Simulation summary

Within HSE06 on r2SCAN geometries, an O atom (neighbours Ga at 1.90 Å (which has 3 O), Ga at 1.92 Å (4 O), Ga at 1.95 Å (5 O); 6.61 Å from the defect) at an O vacancy (charge +1; the missing O was bonded to 4 Ga; nearest metals Ga at 1.8 Å, Ga at 2.0 Å, Ga at 2.2 Å, Ga at 2.4 Å and Ga at 3.0 Å) in amorphous Ga-Zn oxide (Ga:Zn = 5:1) (remark: not checked against measurements; a learned potential made the glass; this form is never the stable one in HSE06) is found to have an isotropic component of the ¹⁷O hyperfine tensor of -97.0 MHz, a principal ¹⁷O hyperfine coupling constant of smallest magnitude of -84.0 MHz, an oxygen-17 principal hyperfine parameter A of intermediate magnitude of -85.0 MHz and a ¹⁷O hyperfine coupling A_zz (largest-magnitude principal value) of -122 MHz.